Computed values

4H-silicon carbide, S_{C} center, 4H polytype, charge 0, Cs symmetry | RPBE at r2SCAN's lattice | average S–Si bond length over 3 bonds to the defect S 2.193 Å